Computed values

Ti3MoB4 [Pm] by r2SCAN → plasma frequency 3.58 eV, rms Fermi velocity 3.57 ×10⁵ m/s, resistivity times mean free path 14.9 ×10⁻¹⁶ Ω m², lowest plasma frequency 2.59 eV, highest plasma frequency 4.81 eV, resistivity times mean free path along best axis 8.58 ×10⁻¹⁶ Ω m²
CaRhSb2 [P4/nmm] by r2SCAN → states at Fermi level with spin-orbit coupling 0.58 per eV per atom
Ti12CuIn3 [P4/mmm] by r2SCAN → magnetisation 0.11 T, spin polarisation at Fermi level -7 %
CsI2Br [Pnma, no. 62] by r2SCAN+rVV10 → gap slope with pressure -29.2 meV/GPa, calculated gap slope with log volume 0.35 eV, calculated least direct gap slope with log volume 0.34 eV, hydrostatic bulk modulus 11.9 GPa
BaPb2Se3 [Immm, no. 71] by r2SCAN+rVV10 → electron density of states mass 0.81 m_e, effective density of conduction states at 300 K 1.8e+19 per cm³, distance to the next conduction band 0.06 eV, hole mass 0.38 m_e, hole density of states mass 0.75 m_e, effective density of valence states at 300 K 1.6e+19 per cm³
Zr4CON2 [P2/m, no. 10] by r2SCAN → width of hyperbolic range 0.00 eV, mean interband ε2 from 800 to 2500 nm 32
Ba2TaN3 [Cmcm, no. 63] by r2SCAN → gap slope with pressure -8.8 meV/GPa, calculated gap slope with log volume 0.68 eV, calculated least direct gap slope with log volume 1.19 eV, hydrostatic bulk modulus 77.9 GPa
Ru2SeS3 [P2_1, no. 4] by r2SCAN → electron density of states mass 0.37 m_e, effective density of conduction states at 300 K 5.6e+18 per cm³, distance to the next conduction band 1.65 eV, hole mass 2.2 m_e, hole density of states mass 5.5 m_e, effective density of valence states at 300 K 3.3e+20 per cm³
V6MoFe [P4/mmm] by r2SCAN → net moment 0.0 μB/atom
Sr2La2MgMnO8 [P4/mmm, no. 123] by HSE06 → calculated band gap 1.6 eV
Ba2Co2As2N [P-1, no. 2] by r2SCAN → field gradient Vzz (Ba) 3.60 ×10²¹ V/m², field gradient's asymmetry (Ba) 0.93, quadrupole coupling size (Ba) 20.5 MHz, highest NQR line (Ba) 11.7 MHz, field gradient Vzz (Co) 4.58 ×10²¹ V/m², field gradient's asymmetry (Co) 0.29
HfTiAsP [P-3m1] by r2SCAN → nearest neighbours (Ti–P) 2.46 Å, nearest neighbours (Hf–P) 2.55 Å, nearest neighbours (Ti–As) 2.66 Å
Cd4ZnS5 [R3m, no. 160] by r2SCAN → electron mass (in the ab plane) 0.17 m_e, electron mass (along c) 0.17 m_e
LiCoBO3 [P-1, no. 2] by r2SCAN+U → volume 10 Å³/atom
YAuSe2 [Pc] by r2SCAN → mean Bader charge (Y) 1.93 e, mean Bader charge (Au) -0.15 e, mean Bader charge (Se) -0.89 e
Ac2MnNpO8 [P-1, no. 2] by HSE06 → calculated least direct gap 2.43 eV, calculated band gap with spin-orbit coupling 2.33 eV